Simulation summary

We ran PET-MAD-S 1.6 (machine-learned potential) on BaYZn (P4/mmm) and found that its mean atomic volume is 33.0 Å³/atom.
When KMgVO4 (potassium magnesium vanadate) (Cmcm) is calculated with PET-OMAD-S (machine-learned potential), the mean atomic volume is 13.2 Å³/atom.
When BaCa3Zn4Ge4 (C2/m) (uniaxial [001] strain of -0.8%) is calculated with hybrid DFT (HSE06), the mean density of states in a window of roughly ±0.4 eV centred on EF is 0.139 states/eV per atom, the strain energy is 0.610 meV atom⁻¹ and the stress along the uniaxial loading direction (positive for tension) is -1.017 GPa.
We ran r2SCAN+D3(BJ) on Mo3SnS7Te (P3m1) (uniaxial [1-100] strain of +0.5%) and found that its lowest Γ-point phonon frequency excluding acoustic modes (imaginary reported as negative) is 15.85 cm⁻¹.
When 2H-gallium(II) sulfide (uniaxial [11-20] strain of +3%) is calculated with DFT-LDA, the strain energy is 5.768 meV atom⁻¹ and the stress along the uniaxial loading direction (positive for tension) is 2.971 GPa.
We ran DFT (PBEsol) on Ge3Si6C (Cm) (uniaxial [001] strain of +1.5%) and found that its mean atomic volume is 18.9 Å³/atom.
We ran MACE-MPA-0 (machine-learned potential) on BaMgAu2 (R-3m) and found that its lowest Γ-point phonon frequency excluding acoustic modes (imaginary reported as negative) is 59.47 cm⁻¹.
When Si5Sn (I-4m2) is calculated with DFT (PBEsol) (remark: without LO-TO splitting), the highest phonon wavenumber at q = 0 (without LO–TO splitting) is 476 cm⁻¹.
When Ta2Al3In (Fmmm) is calculated with DFT (r2SCAN) (remark: without LO-TO splitting), the highest phonon wavenumber at q = 0 (without LO–TO splitting) is 353 cm⁻¹.
We ran r2SCANh on SnGe2N4 (Imma) (biaxially strained by +1.5% in the (010) plane, cell otherwise fixed) and found that its calculated electronic band gap is 1.69 eV.
When Ba2IrZnO6 (Fm-3m) (P = 12 GPa) is calculated with DFT (r2SCAN) (remark: not the ground state), the mean atomic volume is 12.3 Å³/atom.
When CdMg3O4 (Cmmm) is calculated with DFT (r2SCAN), the mean atomic volume is 10.3 Å³/atom.
We ran HISS on AlPt (P4/mmm) and found that its mean atomic volume is 14.3 Å³/atom.
When Sr2Cu2In (Immm) is calculated with DFT (r2SCAN), the mean density of states in a window of roughly ±0.2 eV centred on EF is 0.490 states/eV per atom, the GH is 20.57 GPa, the Young's modulus E in the Hill approximation is 53.06 GPa, the isotropic Poisson ratio (VRH) is 0.289, the longitudinal sound velocity vl (polycrystalline) is 3.577 km/s and the polycrystalline shear wave velocity is 1.947 km/s.
When Al4P3As (P3m1) is calculated with DFT (r2SCAN), the lowest Γ-point phonon frequency excluding acoustic modes (imaginary reported as negative) is 73.02 cm⁻¹.
When Mg2Zn3STe4 (R3m) is calculated with HISS, the calculated direct gap Eg,dir is 1.975 eV and the hole effective mass (harmonic mean over directions) is 0.344 m0.
We ran r2SCAN+D3(BJ) on Sr3Sc2Ag2O5Se2 (I4/mmm) and found that its hole effective mass (harmonic mean over directions) is 0.826 m0.
We ran DFT-LDA on Zr3NiO (Cmcm) (+2% biaxial strain in the (001) plane, other dimensions held) and found that its mean density of states in a window of roughly ±0.2 eV centred on EF is 0.747 states/eV per atom.
We ran DFT (r2SCAN) on BaCaBiBr (R-3m) and found that its E_form is -1.71 eV/atom.
When TiS2 (titanium(IV) sulfide) (P42/mnm) is calculated with DFT (PBEsol), the lowest Γ-point phonon frequency excluding acoustic modes (imaginary reported as negative) is 54.28 cm⁻¹.
When CaMgSi (Pnma) is calculated with PET-OMAD-S (machine-learned potential), the bulk elastic modulus is 50 GPa.
We ran DFT-LDA on TaW2 (Fd-3m) (in the TaV2 lattice) and found that its mean density of states in a window of roughly ±0.2 eV centred on EF is 0.954 states/eV per atom.
When MgMn2Se2Te (Imm2) (on the lattice of MgZn2Se2Te) is calculated with r2SCAN+rVV10, the calculated electronic band gap is 0.80 eV.
We ran r2SCAN+rVV10 on MgThBr6 (P-31m) and found that its hole effective mass (harmonic mean over directions) is 1.744 m0.